First-principles data

PBEsol on HSE06 geometries gives the Ge$_{Zr}$–Ge$_{Zr}$ center in baddeleyite (zirconia) (charge -1, spin 1/2, about C1 symmetry, nucleus: Zr with 7 O at 2.05 to 2.27 Å, 3.64 Å from the atom with the most spin) (remark: this charge is never the stable one) a quadrupolar coupling constant of ⁹¹Zr of -19.8 MHz and an atomic spin population (Voronoi partitioning) of 0.012 electrons. PBEsol ΔSCF on r2SCAN+rVV10 geometries gives a surface Co atom (bonded to 9 Co, and to S of the adsorbate; 0.1 Å above the adsorbate-free surface's top heavy atom; one of 3 alike) beside reacted COS (split into CO (on Co) and S (on Co)) on bare Co(0001) surface (adsorption density 1.19 nm⁻²) (remark: its lab check passed, but had no case like this; its calibration, in a metal, may not carry over; other products may be lower; about the mean of a spin-split line) a Co 2p3/2 binding energy (referenced to the Fermi level, calibrated to one measured line) of 778.25 eV. r2SCAN ΔSCF on HSE06 geometries predicts that a Si atom (bonded to 1 O at 1.61 Å, 2 N at 1.74 to 1.76 Å and 1 Cl at 2.04 Å; bonded to the added Cl; 1.8 Å into the amorphous Si4O5N2 from the interface) at a Si dangling bond (backed by two N and one O) with added Cl (charge 0; 2.3 Å into the amorphous Si4O5N2 from the interface) in a stack of Si4O5N2 on Si(001) (remark: atoms' shifts narrowly missed their lab check; one small model of the interface; the frozen core made Si's shifts 12% too large in test molecules; includes this model's interface dipole) has a Si 2p binding energy minus its mean over interior atoms of the silicon without the defect of 3.53 eV. rev-vdW-DF2 gives inward diffusion of C at the Si/Ti-terminated TiSi(210) surface (axes b < c < a, 1.0 C atoms/nm², from its most stable site on the surface to that up to 2.15 Å deep) (remark: not checked against measurements) an effective barrier for the overall process, ZPE not included of 0.60 eV, a ZPE correction to E$_a$ of -0.01 eV and an attempt frequency at 300 °C of 5.9e+12 s⁻¹. LAK on r2SCAN geometries gives P-substituted InGaZnO$_4$ (R3m, 11.1% of the In sublattice, 1.4×10²¹ cm⁻³) (crystal with separate Ga and Zn layers, neutral dopants in a periodic supercell, undoped r2SCAN lattice parameters, C$_s$ site symmetry, without SOC) (remark: not checked against measurements; another form is close in energy, and other methods may prefer it; one dopant per cell can't show mixed charge states) a number of free charge carriers in the host bands per impurity atom of 0.00. HSE06 hybrid DFT gives the N$_{B}$–O$_{N}$ center in hexagonal boron nitride (experimental lattice parameters, q = 0, S = 1/2, approximately Cs symmetry) an integrated spin density summed over all B sites of 0.15 electrons, an integrated spin density summed over all N sites of 0.83 electrons and an integrated spin density summed over all O sites of 0.02 electrons. PBEsol ΔSCF on r2SCAN+rVV10 geometries gives a C atom (in a molecule with no bond to the surface; bonded to H, 2 C and Co; one of 5 alike) of intact adsorbed CoCp(CO)2 on amorphous InGaZnO$_4$ with 6.9 OH groups/nm² (adsorption density 0.86 nm⁻²) (remark: not checked against measurements; one small patch, and a learned potential made the glass; the surface is metastable, as it has a lower form) a core-level C 1s binding-energy shift (relative to C bonded to H, 2 C and Co in gaseous CoCp(CO)2) of -0.67 eV. r2SCAN meta-GGA predicts that La diffusion by exchange with a vacancy in tetragonal molybdenum disilicide (I4/mmm, tetragonal) (on the Si sublattice, in a pair with one Si vacancy) (remark: not checked against measurements; activation energies built on it missed their lab check) has a migration energy in the (001) plane of 1.94 eV, an upper-bound activation energy for migration in three dimensions of 3.06 eV and an energy of the highest solute–vacancy exchange transition state above the lowest-energy solute–vacancy pair of 0.12 eV.